First-principles data

[r2SCAN] Y2CuS4 [No. 14]: rate of change of the band gap with pressure = -17.1 meV/GPa, computed hydrostatic deformation potential of the gap (dE_g/dlnV) = 1.01 eV, bulk modulus = 59.4 GPa
[r²SCAN+U] SrAg2FeF8 [No. 10]: rate of change of the band gap with pressure = -20.1 meV/GPa, computed hydrostatic deformation potential of the gap (dE_g/dlnV) = 0.62 eV, computed V(∂Eg^dir/∂V) = 0.69 eV, logarithmic derivative of the magnetic moment with respect to volume = 0.01, bulk modulus = 30.9 GPa
[r²SCAN+U+rVV10] CsMo3Br3Cl4 [No. 163]: rate of change of the band gap with pressure = -13.0 meV/GPa, computed hydrostatic deformation potential of the gap (dE_g/dlnV) = 0.19 eV, computed V(∂Eg^dir/∂V) = 0.17 eV, bulk modulus = 14.7 GPa
[r²SCAN+rVV10] Ca2MgBiSb [No. 36]: rate of change of the band gap with pressure = -158 meV/GPa, computed hydrostatic deformation potential of the gap (dE_g/dlnV) = 5.31 eV, computed V(∂Eg^dir/∂V) = 4.57 eV, bulk modulus = 33.6 GPa
[r2SCAN] Cs2Mo3O9(SeO3) [No. 173]: rate of change of the band gap with pressure = -12.0 meV/GPa, computed hydrostatic deformation potential of the gap (dE_g/dlnV) = 0.43 eV, computed V(∂Eg^dir/∂V) = 0.42 eV, bulk modulus = 36.0 GPa
[r2SCAN] BaSrAg2Te2F2 [No. 99]: rate of change of the band gap with pressure = 64.7 meV/GPa, computed hydrostatic deformation potential of the gap (dE_g/dlnV) = -3.08 eV, computed V(∂Eg^dir/∂V) = -3.08 eV, bulk modulus = 47.6 GPa
[r2SCAN] lithium strontium orthosilicate [No. 152]: rate of change of the band gap with pressure = 40.4 meV/GPa, computed hydrostatic deformation potential of the gap (dE_g/dlnV) = -3.88 eV, computed V(∂Eg^dir/∂V) = -4.46 eV, bulk modulus = 96.0 GPa
[r²SCAN+rVV10] NaInI4 [P21/c]: rate of change of the band gap with pressure = -150 meV/GPa, computed hydrostatic deformation potential of the gap (dE_g/dlnV) = 1.48 eV, computed V(∂Eg^dir/∂V) = 1.48 eV, bulk modulus = 9.9 GPa
[r²SCAN+U] Fe4(PO4)3 [No. 9]: rate of change of the band gap with pressure = -8.4 meV/GPa, computed hydrostatic deformation potential of the gap (dE_g/dlnV) = 1.02 eV, computed V(∂Eg^dir/∂V) = 1.01 eV, logarithmic derivative of the magnetic moment with respect to volume = 0.02, bulk modulus = 121 GPa
[r²SCAN+rVV10] Ba3Te2Se [Immm]: rate of change of the band gap with pressure = -56.0 meV/GPa, computed hydrostatic deformation potential of the gap (dE_g/dlnV) = 1.94 eV, computed V(∂Eg^dir/∂V) = 2.13 eV, bulk modulus = 34.6 GPa
[r2SCAN] NaSn4(PO4)3 [No. 161]: rate of change of the band gap with pressure = -56.2 meV/GPa, computed hydrostatic deformation potential of the gap (dE_g/dlnV) = 0.99 eV, computed V(∂Eg^dir/∂V) = 0.99 eV, bulk modulus = 17.6 GPa
[r²SCAN+U] AgNi(CO3)2 [No. 15]: rate of change of the band gap with pressure = 5.4 meV/GPa, computed hydrostatic deformation potential of the gap (dE_g/dlnV) = -0.54 eV, computed V(∂Eg^dir/∂V) = -0.52 eV, logarithmic derivative of the magnetic moment with respect to volume = 0.07, bulk modulus = 99.6 GPa